| Compound | Symmetry | System | Method | E$_{form}$ [eV] |
|---|---|---|---|---|
| Li2Mg2HfO5 | C2/m | neutral O vacancy, O-rich | r²SCAN | 7.22 |
| Ca7Ge9O24 | P1 | neutral Ge vacancy, Ge-rich | r²SCAN | -0.21 |
| Li$_3$InV$_2$O$_8$ | #146 | neutral O-site vacancy ($\mathrm{v_{O}}$), O-rich limit | r²SCAN | 3.79 |
| BaIrSi3 | I4mm | neutral Ba vacancy, Ba-rich | r²SCAN | 3.73 |